Relaxed structures from a DFT study of the etch step *AlF2 + *O + HF(g) + H2O(g) → *AlF2-F + *O-H + H2O(g) (HF splitting its H-F bond over AlF2 and O, with H2O as the proton's relay) on fluorinated α-Al2O3(0001), with 5.1 terminal F and 5.1 bridging F per nm²

They can include metastable forms, forms that only their symmetry keeps from distorting, and reference structures, such as a clean host or a free molecule. Many lattices were held, and may come from another functional. Learned potentials proposed many of the starting structures, and made any amorphous part.

A slab (56 Al, 29 F, 1 H and 70 O atoms), relaxed in r2SCAN+rVV10 with the first 42 atoms held:
156
Lattice="12.5758 0 0 -6.2879 10.891 0 0 0 27.5" pbc="T T F"
F 8.126 1.446 6.001
F 3.639 3.002 6.001
F -0.848 4.56 6
F 7.23 6.113 6.001
F 2.74 7.672 6
F -1.755 9.225 6
F 6.331 10.783 6
Al 0.031 0.167 7.603
Al 8.114 1.724 7.604
Al 3.624 3.28 7.603
Al -0.867 4.836 7.604
Al 7.217 6.391 7.604
Al 2.726 7.947 7.604
Al -1.766 9.503 7.603
F 8.436 0.029 8.319
F 3.944 1.584 8.319
F -0.547 3.14 8.318
F 7.538 4.697 8.318
F 3.046 6.253 8.318
F -1.445 7.808 8.318
F 6.639 9.364 8.318
O 11.106 0.622 8.385
O 1.325 1.072 8.357
O 6.614 2.178 8.385
O 9.409 2.628 8.357
O 2.123 3.734 8.385
O 4.918 4.184 8.357
O -2.368 5.29 8.385
O 0.427 5.74 8.357
O 5.716 6.846 8.385
O -4.065 7.295 8.357
O 1.225 8.402 8.385
O 4.02 8.852 8.357
O -3.267 9.957 8.384
O -0.472 10.407 8.357
Al 5.508 1.033 9.221
Al 1.017 2.589 9.221
Al 9.102 4.145 9.221
Al 4.61 5.701 9.221
Al 0.118 7.257 9.221
Al -4.372 8.813 9.221
Al 3.712 10.369 9.221
Al 2.665 0.47 9.539
Al 10.746 2.026 9.539
Al 6.257 3.584 9.542
Al 1.765 5.138 9.542
Al -2.729 6.695 9.541
Al 5.359 8.249 9.539
Al 0.864 9.804 9.541
O 4.291 0.112 10.463
O 6.813 0.524 10.484
O 9.61 0.903 10.468
O -0.201 1.669 10.468
O 2.321 2.083 10.486
O 5.121 2.454 10.464
O 7.888 3.22 10.467
O 10.407 3.633 10.489
O 0.625 4.009 10.469
O 3.391 4.779 10.464
O 5.916 5.197 10.484
O 8.717 5.565 10.468
O -1.102 6.333 10.468
O 1.422 6.748 10.485
O 4.22 7.123 10.462
O 6.983 7.896 10.455
O -3.064 8.308 10.478
O -0.272 8.676 10.466
O 2.493 9.446 10.463
O 5.015 9.862 10.483
O -4.759 10.238 10.463
Al 0.018 0.006 11.289
Al 8.095 1.564 11.294
Al 3.611 3.123 11.29
Al -0.889 4.679 11.288
Al 7.203 6.243 11.302
Al 2.709 7.786 11.292
Al -1.784 9.343 11.296
Al 5.379 1.029 11.815
Al 0.889 2.588 11.814
Al 8.964 4.153 11.824
Al 4.49 5.702 11.816
Al -0.021 7.258 11.822
Al -4.502 8.811 11.811
Al 3.579 10.357 11.809
O 8.361 0.149 12.639
O 11.161 0.509 12.608
O 3.867 1.696 12.643
O 6.672 2.073 12.618
O 2.171 3.626 12.626
O 4.695 4.038 12.638
O 7.451 4.808 12.629
O -2.304 5.154 12.646
O 0.214 5.595 12.643
O 2.976 6.367 12.642
O 5.772 6.742 12.623
O 8.287 7.171 12.616
O 1.278 8.293 12.62
O 3.801 8.708 12.641
O 6.562 9.483 12.639
O -3.214 9.853 12.617
O -0.69 10.261 12.64
O 1.103 0.936 12.65
O 9.198 2.506 12.676
O -0.634 3.253 12.666
O -1.534 7.908 12.658
Al 10.81 2.09 13.518
Al 2.737 0.563 13.572
Al 6.326 3.695 13.567
Al 1.85 5.244 13.57
Al -2.696 6.777 13.624
Al 5.436 8.347 13.573
Al 0.936 9.905 13.571
Al 12.47 0.005 13.882
Al 7.967 1.567 13.892
Al 3.489 3.118 13.879
Al -0.983 4.712 13.871
Al 7.102 6.229 13.902
Al 2.591 7.79 13.881
Al -1.91 9.335 13.882
O 6.866 0.417 14.723
O -0.436 1.546 14.745
O 2.382 1.973 14.732
O 3.174 4.633 14.749
O 5.955 5.095 14.71
F 8.687 5.759 14.651
O 1.484 6.646 14.725
O -3.017 8.222 14.743
O 2.279 9.308 14.747
O 5.067 9.766 14.718
O -2.21 10.86 14.747
F 9.558 1.009 14.754
F 5.032 2.564 14.796
O 7.614 3.064 14.771
O 10.459 3.549 14.841
F 0.548 4.122 14.793
O -1.293 6.197 14.77
F 4.151 7.241 14.795
O 6.767 7.758 14.753
F -0.332 8.801 14.787
F -4.835 10.363 14.784
Al 5.367 0.873 15.504
Al 0.891 2.424 15.494
Al 4.468 5.544 15.509
Al -0.008 7.116 15.513
Al -4.52 8.649 15.529
Al 3.569 10.213 15.509
H -1.788 3.152 15.677
Al 8.647 3.799 15.971
F 9.456 2.679 16.906
F 8.082 5.023 16.911
F 5.364 1.152 17.109
F 0.724 2.761 17.079
F 4.4 5.788 17.116
F -0.024 7.413 17.114
F -4.548 9.024 17.114
F 3.568 10.44 17.118

A slab (56 Al, 29 F, 1 H and 70 O atoms), relaxed in r2SCAN+rVV10 with the first 42 atoms held:
156
Lattice="12.5758 0 0 -6.2879 10.891 0 0 0 27.5" pbc="T T F"
F 8.126 1.446 6.001
F 3.639 3.002 6.001
F -0.848 4.56 6
F 7.23 6.113 6.001
F 2.74 7.672 6
F -1.755 9.225 6
F 6.331 10.783 6
Al 0.031 0.167 7.603
Al 8.114 1.724 7.604
Al 3.624 3.28 7.603
Al -0.867 4.836 7.604
Al 7.217 6.391 7.604
Al 2.726 7.947 7.604
Al -1.766 9.503 7.603
F 8.436 0.029 8.319
F 3.944 1.584 8.319
F -0.547 3.14 8.318
F 7.538 4.697 8.318
F 3.046 6.253 8.318
F -1.445 7.808 8.318
F 6.639 9.364 8.318
O 11.106 0.622 8.385
O 1.325 1.072 8.357
O 6.614 2.178 8.385
O 9.409 2.628 8.357
O 2.123 3.734 8.385
O 4.918 4.184 8.357
O -2.368 5.29 8.385
O 0.427 5.74 8.357
O 5.716 6.846 8.385
O -4.065 7.295 8.357
O 1.225 8.402 8.385
O 4.02 8.852 8.357
O -3.267 9.957 8.384
O -0.472 10.407 8.357
Al 5.508 1.033 9.221
Al 1.017 2.589 9.221
Al 9.102 4.145 9.221
Al 4.61 5.701 9.221
Al 0.118 7.257 9.221
Al -4.372 8.813 9.221
Al 3.712 10.369 9.221
Al 2.663 0.468 9.538
Al 10.751 2.027 9.54
Al 6.259 3.585 9.54
Al 1.76 5.139 9.539
Al -2.728 6.692 9.544
Al 5.359 8.251 9.537
Al 0.864 9.803 9.543
O 4.294 0.113 10.464
O 6.811 0.534 10.497
O 9.615 0.905 10.472
O -0.199 1.665 10.462
O 2.324 2.079 10.481
O 5.126 2.457 10.474
O 7.886 3.213 10.476
O 10.403 3.628 10.494
O 0.626 4.008 10.464
O 3.389 4.782 10.456
O 5.918 5.195 10.485
O 8.712 5.559 10.464
O -1.099 6.333 10.464
O 1.423 6.749 10.482
O 4.219 7.125 10.464
O 6.979 7.896 10.451
O -3.065 8.309 10.476
O -0.271 8.679 10.467
O 2.493 9.45 10.464
O 5.014 9.862 10.485
O -4.76 10.235 10.462
Al 0.018 0.008 11.293
Al 8.11 1.563 11.292
Al 3.6 3.125 11.279
Al -0.885 4.677 11.305
Al 7.205 6.247 11.297
Al 2.702 7.79 11.292
Al -1.783 9.34 11.294
Al 5.38 1.03 11.818
Al 0.882 2.582 11.813
Al 8.983 4.145 11.829
Al 4.473 5.717 11.801
Al -0.025 7.248 11.823
Al -4.5 8.81 11.808
Al 3.591 10.358 11.818
O 8.354 0.14 12.634
O 11.165 0.513 12.62
O 1.11 0.926 12.639
O 3.87 1.694 12.647
O 2.172 3.62 12.616
O 4.674 4.048 12.611
O 7.462 4.782 12.642
O -2.299 5.168 12.62
O 0.212 5.592 12.641
O 2.966 6.361 12.642
O 5.772 6.719 12.629
O 8.281 7.167 12.6
O 1.276 8.288 12.618
O 3.802 8.7 12.64
O 6.563 9.471 12.637
O -3.209 9.855 12.613
O -0.687 10.269 12.649
O 6.676 2.091 12.673
O 9.172 2.499 12.715
O -0.621 3.243 12.651
O -1.534 7.913 12.651
Al 6.261 3.719 13.475
Al 2.726 0.558 13.571
Al 10.848 2.111 13.594
Al 1.829 5.235 13.573
Al -2.696 6.767 13.626
Al 5.44 8.332 13.571
Al 0.937 9.89 13.572
Al 8.012 1.53 13.887
Al 3.466 3.109 13.871
Al -1.019 4.676 13.897
Al 7.121 6.213 13.906
Al 2.589 7.779 13.881
Al -1.911 9.326 13.875
Al 6.185 10.873 13.883
F 8.678 5.806 14.643
O 6.877 0.424 14.731
F 9.573 0.947 14.749
O 2.385 1.966 14.733
F 5.081 2.573 14.743
O 3.186 4.626 14.741
O 5.98 5.042 14.708
O 1.485 6.641 14.73
O -3.013 8.224 14.734
O 2.279 9.299 14.743
O 5.072 9.738 14.717
O -0.392 1.494 14.761
O 10.53 3.496 14.774
F 0.581 4.119 14.775
O -1.29 6.197 14.756
F 4.154 7.216 14.795
O 6.762 7.737 14.756
F -0.328 8.805 14.778
F -4.822 10.336 14.775
O -2.216 10.847 14.76
O 7.74 3.03 14.98
Al 5.359 0.855 15.481
Al 0.882 2.428 15.505
Al 4.482 5.528 15.493
Al -0.013 7.105 15.511
Al -4.516 8.627 15.523
Al 3.582 10.169 15.533
H 7.178 2.83 15.752
Al 9.331 3.574 16.046
F 9.059 4.926 16.932
F 5.49 1.376 17.024
F 9.277 2.199 16.96
F 0.856 2.753 17.101
F 4.506 5.749 17.105
F -0.023 7.445 17.104
F -4.532 8.98 17.113
F 3.586 10.247 17.155
